## beta-Ga2O3 (C2/m), Fe on Ga's site next to N on O's site, charge +1, spin 5/2, on the Ga site with 6 O at a mean 2.00 Å and the O site with 3 Ga at a mean 1.87 Å, about Cs symmetry, nucleus: Ga with 4 O at 1.83 to 1.86 Å, 3.34 Å from the atom with the most spin, mean of 2 alike
HSE06 results
remark: the isotropic part lacks core polarization
smallest-magnitude principal value of the ⁶⁹Ga hyperfine tensor: 5.11 MHz
⁶⁹Ga principal hyperfine coupling constant (second largest in magnitude): 5.64 MHz
⁶⁹Ga principal hyperfine coupling constant (largest in magnitude): 7.78 MHz

## wurtzite gallium nitride, Ru_i center, charge +1, spin 1/2, about Cs symmetry, nucleus: Ga with 4 N at 1.94 to 1.95 Å, 4.12 Å from the atom with the most spin, mean of 2 alike
HSE06 results
remark: this charge is never the stable one; the isotropic part lacks core polarization
smallest-magnitude principal value of the ⁶⁹Ga hyperfine tensor: 26.9 MHz
⁶⁹Ga principal hyperfine coupling constant (second largest in magnitude): 27.0 MHz
⁶⁹Ga principal hyperfine coupling constant (largest in magnitude): 29.7 MHz